N2 on the (111) surface of rhodium precovered with 3.0 PF3 species per nm², A = 1.01 nm² by rev-vdW-DF2 -> shortest N-Rh distance (adsorbate N, surface Rh) 1.93 angstrom, intramolecular N–N bond length of the adsorbed species 1.12 angstrom